Calculated properties

[RPBE on rescaled r2SCAN geometries] ruthenium aluminide [Pm-3m], freestanding (110) thin film (t = 0.21 nm), 1 atomic layer, 300 K, current along [1-10] (remark: not checked against measurements): ballistic conductance per unit width = 4.69 G₀/nm, Sharvin conductance per unit area = 1.70 ×10¹⁵ S/m², ballistic G/A as a fraction of the bulk value = 1.28, (σ/τ)/(σ/τ)_bulk at equal constant τ = 1.81, percentage of ballistic conductance carried by majority-spin electrons = 41 %